Task: estimate the r2SCAN+rVV10 result for the reaction H(g) + Br* → HBr(g) (abstraction by a radical) at a surface Si atom on Si(001)-2x1:Br (2.36 nm² slab cell).
Answer: R(H-Br) in the transition-state geometry, new bond 1.88 Å, d(Si–Br) at the TS (bond cleaved) 2.33 Å and lower-bound estimate of the transition structure's imaginary frequency 396 1/cm

Task: estimate the ωB97M-V//ωB97X-D3(BJ) result for gaseous WCpH2⁻ (triplet, anion of: (cyclopentadienyl)dihydridotungsten) (remark: the singlet is spin-contaminated, so the true gap may differ much).
Answer: triplet-to-singlet electronic energy change 0.22 eV

Q: What does r2SCAN-D4/SMD//B3LYP-D4 give for the aqueous cleavage of the Si-O bond of Si(OH)2F-OSi(OH)3 (a cluster model of SiO2) by water (3 further explicit waters, in pure water, associative path) (remark: this method missed its lab check; in ωB97M-V/SMD it lies below a neighboring minimum, so is no barrier from that side)?
A: The G(TS2) − G(separated reactants) for H transfer at 25 °C is 30.7 kJ mol⁻¹ and the ΔG‡ for H transfer via TS3 measured from the separated reactants at 25 °C is 36.2 kJ mol⁻¹.

Task: estimate the r2SCAN-D4/SMD//B3LYP-D4 with 12 explicit outer waters result for [Cd(C6H5N3)(H2O)5]²⁺(aq) ⇌ [Cd(C6H4N3)(H2O)5]⁺(aq) + H⁺(aq) (ligand, in any protonation state: benzotriazole) (remark: the same calculation in ωB97M-V/SMD missed its lab check; the method's mean absolute error on like measurements is 2.6 log units).
Answer: pKa (25 °C) 5.2

Q: What does r2SCAN+rVV10 give for the reaction Si-CH3 + HF → Si-F + CH4 of one molecule with one Si-CH3 bond in carbon-doped oxide (SiCOH) with one CH3 for every three Si (amorphous Si30C10O55H30 model) (initial state with the molecule beside one typical 1.83 Å bond, which joins the target Si (neighbors: 3 O, 1 C) to the leaving C (neighbors: 3 H, 1 Si, angles to this bond 110°, 111° and 112°)) (remark: the glass is a bond-switching model)?
A: The leaving-group distance d(Si–C_lg) at the attacked Si is 1.83 Å, the distance of the molecule's fluorine atom from the attacked silicon atom is 3.57 Å, the separation between the incoming molecule's F and the transferred H is 0.95 Å and the C(leaving)–H(transferred) distance is 2.93 Å.

Task: estimate the r2SCAN-D4//ωB97X-D3(BJ) result for the gas-phase dissociative electron attachment e⁻ + Zn(nPr) → Zn + nPr⁻ (remark: not checked against measurements).
Answer: 0 K thermochemical threshold energy 0.73 eV

Q: What does r2SCAN-D4//ωB97X-D3(BJ) give for gas-phase TaCl4(O2CH) fragmentation yielding TaCl4 and O2CH (remark: not checked against measurements)?
A: The bond dissociation energy at 0 K is 4.08 eV.

Task: estimate the ωB97X-D3(BJ) result for gaseous CH2=CF⁻ (singlet, anion of: 1-fluorovinyl radical).
Answer: net Hirshfeld charge on the F atom -0.24 e, Hirshfeld partial charge on the carbon bearing no hydrogen -0.41 e and Hirshfeld partial charge on the CH2 unit -0.35 e

Task: estimate the RPBE ΔSCF on r2SCAN+rVV10 geometries result for an S atom (in F3S; bonded to 3 F, and to Ru of the surface) of reacted SF6 (split into F3S (on Ru) and 3 × F (on Ru)) on bare Ru(0001) (coverage 0.99 per nm²) (remark: its lab check passed, but had no case like this; other products may be lower).
Answer: binding energy of the S 2p3/2 photoemission line (zero at the Fermi level, calibrated using one measured line) 167.00 eV

Task: estimate the harmonic transition-state theory on rev-vdW-DF2 result for H2O* + Cl* → HCl* + OH* on NiAl(110) (Al/Ni termination) (remark: this method missed its lab check on barriers; a lower minimum lies just before the saddle).
Answer: log10 of the forward rate constant in s⁻¹ at 200 °C, per site at unit coverages 6.1, log10 of the forward rate constant in s⁻¹ at 300 °C, per site at unit coverages 7.4 and log10 of the forward rate constant in s⁻¹ at 400 °C, per site at unit coverages 8.3

Q: What does r2SCAN+rVV10//rev-vdW-DF2 give for CH2C* dissociation into CH2* and C* on the Si-terminated NbSi2(10-12) surface (remark: the same calculation in rev-vdW-DF2 missed its lab check)?
A: The forward barrier Ea,fwd, referenced to the adsorbed reactant is 1.24 eV.

Q: What does DD-RSH-CAM give for hydrogen substituting for sulfur (HS) in wurtzite cadmium monosulfide?
A: The nearest-neighbour distance dNN of H (neighbour: Cd), charge +1 is 1.96 Å, the Δr(H) from the lattice site, q = +1 is 0.64 Å, the nearest-neighbour distance dNN of H (neighbour: Cd), charge -1 is 1.82 Å and the Δr(H) from the lattice site, q = -1 is 1.69 Å.

Task: estimate the DFT-PBEsol result for Ni substituting for Ru at the Σ5 (310)[001] symmetric tilt grain boundary in RuAl with the CsCl structure (Γ = 1/0.84 atoms/nm²) (remark: not checked against measurements).
Answer: energy of the solute at its most stable segregation site minus that on a substitutional site in bulk RuAl 0.15 eV

Q: What does rev-vdW-DF2//r2SCAN+rVV10 give for the reaction O-H* + ZnEt2 → O-ZnEt* + C2H6 (first ligand exchange) on hydroxylated monoclinic HfO2(001) with 7.6×10¹⁴ cm⁻² bridging OH groups (1.06 nm² slab cell) (remark: r2SCAN+rVV10 missed its lab check on barriers)?
A: The transition-state energy relative to the adsorbed state is 0.54 eV, the transition-state energy relative to the separated reactants is -0.26 eV, the barrier for the back reaction of the adsorbed products is 1.81 eV and the Ea,overall incl. desorption (largest energy increase from any state to a later one) is 0.54 eV.

Task: estimate the rev-vdW-DF2//r2SCAN+rVV10 result for (cyclopentadienyl)trimethoxohafnium adsorbed on a full inhibitor layer of acetylacetone (enol) (bound by Hacac + NH2* → C5H7O2* + NH3; 3.4 per nm²) on amorphous Si3N4, surface groups: 4.3 NH2/nm² + 4.3 NH/nm² (lateral cell area: 1.16 nm²) (remark: not checked against measurements; one patch of a glass that a learned potential made; the slab has a lower form).
Answer: energy of molecular adsorption, with negative values meaning bound -0.78 eV

Task: estimate the harmonic transition-state theory on rev-vdW-DF2 result for adsorbed SiCl + adsorbed H → adsorbed HCl + adsorbed Si over Co(0001) (remark: this method missed its lab check on barriers; the path may rise further; only an estimate, as no saddle converged).
Answer: log10 of the forward rate constant in s⁻¹ at 200 °C, per site at unit coverages -15.7, log10 of the forward rate constant in s⁻¹ at 300 °C, per site at unit coverages -10.4, log10 of the forward rate constant in s⁻¹ at 400 °C, per site at unit coverages -6.6 and log10 of the reverse rate coefficient in s⁻¹ per surface site at 300 °C, for unit coverages of the reacting species 3.2

Task: estimate the LAK ΔSCF on r2SCAN geometries result for an added O atom (bonded to 5 W at 1.96 to 2.32 Å; 3.5 Å into the electrode from the electrode's outer plane) at interstitial O (3.5 Å into the electrode from the electrode's outer plane) in a stack of m-HfO2(010) between two W(110) contacts (5.6 extra O/nm²) (remark: atoms' shifts narrowly missed their lab check; one small model of the interface).
Answer: oxygen 1s photoelectron binding energy Eb below the Fermi level, calibrated to one experimental reference line 532.03 eV

Q: What does B2GP-PLYP-D3(BJ)//ωB97X-D3(BJ) give for the dissociation of SiHFBr into SiHBr and F in the gas phase (remark: not checked against measurements)?
A: The bond dissociation energy at 0 K is 5.11 eV.

Task: estimate the CCSD(T)//ωB97X-D3(BJ) result for the bimolecular gas-phase abstraction step SiH3 + SiBr4 → SiH3Br + SiBr3.
Answer: ΔH_rxn at 298 K -13.3 kJ mol⁻¹

Task: estimate the transition-state theory on optB88-vdW//r2SCAN+rVV10 (no better than guessing on published processes) result for the initial uptake of bis(tert-butylimido)bis(dimethylamido)molybdenum after the inhibitor acetylacetone (enol) (100 Pa; a full layer wherever it stays) on bare Mo(110) vs. a-SiO2 (4.1 OH/nm²) (precursor partial pressure 10 Pa) (remark: r2SCAN+rVV10 missed its lab check on sticking probabilities; first steps on ideal surfaces, not a film's selectivity; one patch of a glass that a learned potential made; the slab has a lower form; this approach missed its lab check on selectivity; uptake on Mo(110) may be too low; uptake on SiO2 may be too high).
Answer: log10 of the uptake rate ratio of Mo(110) to SiO2 at 150 °C -53.4, log10 of the uptake rate ratio of Mo(110) to SiO2 at 250 °C -45.1 and log10 of the uptake rate ratio of Mo(110) to SiO2 at 350 °C -39.5

Task: estimate the r2SCAN+rVV10 result for Sc:Hf0.5Zr0.5O2 in the antipolar Pbca phase, 18.8 cation% Sc, with compensating V_O on 4.69% of O sites (fully relaxed, single Hf13Zr13Sc6O61 SQS) (remark: not checked against measurements).
Answer: smallest of the three pseudocubic lattice parameters 5.047 Å, intermediate pseudocubic lattice parameter 5.084 Å and long-axis lattice parameter of the pseudocubic cell 5.161 Å

Task: estimate the CCSD(T) with measured sublimation enthalpies result for the reaction MoO2F2(g) + CH3OH(g) → Mo(s) + CO2(g) + H2O(g) + 2 HF(g).
Answer: enthalpy of reaction at 298 K -0.30 eV

Q: What does rev-vdW-DF2 give for surface-bound SiH3 on the mixed Si/Ti-terminated (0001) plane of Ti5Si3 (simulation cell of 1.44 nm² in the surface plane) (remark: the program warned about an electronic state)?
A: The work function Φ at 0.7 nm⁻² is 4.55 eV, the average net Bader charge on each adsorbate at 0.7 nm^-2 is -0.71 e, the work function Φ at 2.8 nm⁻² is 4.60 eV, the average net Bader charge on each adsorbate at 2.8 nm^-2 is -0.64 e, the work function Φ at 3.5 nm⁻² is 4.61 eV and the average net Bader charge on each adsorbate at 3.5 nm^-2 is -0.60 e.

Task: estimate the a mean-field microkinetic model on RPBE//rev-vdW-DF2 (worse than guessing on published processes) result for thermal (plasma-free) ALD of Rh on Rh(211), Rh(CH2CHCH2)(CO)2 + NH3 chemistry (doses: 10 Pa for 2 s then 100 Pa for 10 s, with 5 s purges) (remark: this model missed its lab check; every site acts as a step edge in the model; the precursor already loosens a ligand as it lands; the model has no sink for the precursor's carbon, so any that stays limits growth).
Answer: lower limit of the ALD temperature window (scanned from 50 to 400 °C) 350 °C